Simulation summary

Crystal, Symmetry, System, Functional, max. atomic spin moment ms [Bohr magnetons]
Mn₃HgTe₄ (manganese mercury telluride), "P1, No. 1", "+3% uniaxial deformation along [010], cell otherwise fixed", r²SCAN+rVV10, 4.534